First-principles data

When Si substituting for Co at the coincidence interface of B20 CoSi(001) with Ti(0001) (a single antisite atom per 1.15 nm², 6:15 in-plane cell ratio, misoriented by 0°, Ti strained 3.4%/-0.5%) is calculated with PBEsol (remark: the same calculation in r2SCAN missed its lab check; an idealized interface, with no sites tried inside the Ti; the partner has distorted; a lower, rearranged form isn't counted; the interface was relaxed in a higher electronic state; the conductor would break within itself first), the antisite-induced change in work of separation (Rice–Wang, per atom, antisite on the Ti fracture surface, negative if embrittling) is -1.11 eV.